First-principles data

crystal; space group; system; method; remark; result
dicobalt silicide; Pnma; Co randomly substituted for Si, 9% of Si sites or 3.1 defects per 100 total sites, initial magnetic moments parallel; LDA on PBEsol geometries; any ferromagnetism of this host is weak, and may not be real; Fermi-level DOS per atom 0.87 states/(eV atom)
hafnium(III) nitride; Fm3̄m; isolated [111] wire in vacuum, 0.61 nm in diameter,, wire stoichiometry Hf₁₀N₁₀, 20 atoms in the 1D unit cell; RPBE on rescaled r2SCAN geometries; "partly reconstructed from the ideal cut; another spin state competes"; smeared DOS at EF (Fermi level inside the gap) 0.0301 states/(eV atom)
titanium disilicide; Fddd; unsupported 2.98-nm-thick nanosheet with (001) faces, made, cell axes a, b, c in order of increasing length, atomic layers: 14, adsorbate: ordered atomic N on the top side, areal density: 5.1 atoms/nm²; r²SCAN; "magnetic here, unlike the bulk, perhaps spuriously; functionals differ widely on its moments"; DOS(EF) normalised by the number of atoms in the conductor 0.387 states/(eV atom)
elemental rhodium; Fm3̄m; Nb randomly substituted for Rh, defect-to-lattice-site ratio 5.8:100; r2SCAN on PBEsol geometries; -; Fermi-level DOS per atom 1.1 states/(eV atom)
Ir; Fm-3m; randomly placed V atoms on Ir sites, 2.9 per 100 lattice sites; r2SCAN on PBEsol geometries; -; Fermi-level DOS per atom 0.85 states/(eV atom)
copper; Fm3̄m; Hf randomly substituted for Cu, defect-to-lattice-site ratio 2.9:100; r2SCAN on PBEsol geometries; -; Fermi-level DOS per atom 0.31 states/(eV atom)
wolfram; Im3̄m; Nb randomly substituted for W, defect-to-lattice-site ratio 25.0:100; GGA-PBEsol; -; Fermi-level DOS per atom 0.42 states/(eV atom)
titanium(III) nitride; Fm3̄m; Cu randomly substituted for Ti, 2.9 defects per 100 lattice sites, i.e. 6% of the Ti sublattice; GGA-PBEsol; -; Fermi-level DOS per atom 0.38 states/(eV atom)
cobalt disilicide; Fm3̄m; unsupported 1.13-nm-thick nanosheet with (110) faces, made, slab of 6 atomic layers, ordered Cl adlayer (5 atoms/nm²) on the top surface; RPBE on rescaled r2SCAN geometries; -; DOS(EF) normalised by the number of atoms in the conductor 0.373 states/(eV atom)
NbSi2; P6222; free-standing 0.78 nm thick (10-11) film, 20 atomic layers, both faces Si-terminated and cut 0.67 Å above the next Si layer; PBEsol on rescaled r2SCAN geometries; partly reconstructed from the ideal cut; Fermi-level DOS per atom 0.287 states/(eV atom)
Al3Ir; P63/mmc; free-standing 0.92 nm diameter [10-10] nanowire, 32 atoms per repeat, as Al24Ir8; PBEsol + non-self-consistent spin-orbit coupling on rescaled r2SCAN geometries; partly reconstructed from the ideal cut; Fermi-level DOS per atom 0.415 states/(eV atom)
titanium monosilicide; Pnma; disorder due to antisite defects, Bragg–Williams order parameter 0.90, with 1 for perfect order and 0 for complete disorder, initialized ferromagnetically; LDA on PBEsol geometries; relaxed without spin; "Fermi-level DOS per atom 0.50 states/(eV atom); total energy per atom referenced to the perfect lattice 0.145 eV per atom"
columbium; Im3̄m; randomly located nitrogen interstitial defects (N_i), defect-to-lattice-site ratio 6.0:100; r2SCAN on PBEsol geometries; -; Fermi-level DOS per atom 1.1 states/(eV atom)
rhodium aluminide; Pm3̄m; W randomly substituted for Rh, 11.8 defects per 100 lattice sites, i.e. 24% of the Rh sublattice; LDA on PBEsol geometries; -; Fermi-level DOS per atom 0.36 states/(eV atom)
non-crystalline Ru₃₀Si₄₅O₂₅; -; amorphized by a melt-quench cycle; r2SCAN on PBEsol geometries; "its elements have begun to separate, so it may depend on the cell's size; a learned potential made the glass"; DOS(EF) 0.25 states/(eV atom)
hafnium disilicide; Cmcm; unsupported 0.47-nm-thick nanosheet with (110) faces, made, 8 atomic planes thick, silicon outermost on each side, initially 0.38 Å from the silicon plane beneath; PBEsol + non-self-consistent spin-orbit coupling on rescaled r2SCAN geometries; -; Fermi-level DOS per atom 0.535 states/(eV atom)
ruthenium monoaluminide; Pm3̄m; Ni randomly substituted for Ru, 11.8 defects per 100 lattice sites, i.e. 24% of the Ru sublattice; r2SCAN on PBEsol geometries; -; Fermi-level DOS per atom 0.51 states/(eV atom)
zirconium disilicide; Cmcm; unsupported 1.83-nm-thick nanosheet with (001) faces, made, thickness of 10 atomic planes; r²SCAN; -; Fermi-level DOS per atom 0.276 states/(eV atom)
CuAl2; I4/mcm; randomly placed Re atoms on Cu sites, 11.9 per 100 lattice sites, or 36% of the Cu sites; r2SCAN on PBEsol geometries; not fully relaxed; Fermi-level DOS per atom 0.38 states/(eV atom)
Al₃Hf; I4/mmm; unsupported 1.99-nm-thick nanosheet with (001) faces, made, Al3Ti-type (D022), 9 atomic planes, Al-terminated top and bottom; RPBE on rescaled r2SCAN geometries; -; Fermi-level DOS per atom 0.420 states/(eV atom)
IrAl; Pm3̄m; Ti randomly substituted for Al, 2.8 defects per 100 lattice sites, i.e. 6% of the Al sublattice; r2SCAN on PBEsol geometries; -; Fermi-level DOS per atom 0.25 states/(eV atom)
platinum dialuminide; Fm3̄m; Pt randomly substituted for Al, 5.8 defects per 100 lattice sites, i.e. 9% of the Al sublattice; LDA on PBEsol geometries; -; Fermi-level DOS per atom 0.42 states/(eV atom)
Pd₂Al₃; P3̄m1; isolated [0001] wire in vacuum, 0.82 nm in diameter,, wire stoichiometry Al₁₀Pd₇, 17 atoms in the 1D unit cell; PBEsol + non-self-consistent spin-orbit coupling on rescaled r2SCAN geometries; -; Fermi-level DOS per atom 0.456 states/(eV atom)
Cu₃Al; Pmmn; unsupported 0.84-nm-thick nanosheet with (100) faces, made, 4 atomic planes thick, axes chosen so that a is shorter than b; PBEsol on rescaled r2SCAN geometries; -; Fermi-level DOS per atom 0.370 states/(eV atom)